formula; space group; method; result
tetragonal Cu2InAlTe4; I-42m; PET-OMAD-S+D3(BJ) (machine-learned potential); atomic volume 27.3 Å^3/atom
rhombohedral Na2ZnSnCl6; R3; HSE06; "calculated direct band gap 4.081 eV; hole effective mass (harmonic mean over directions) 1.754 m0"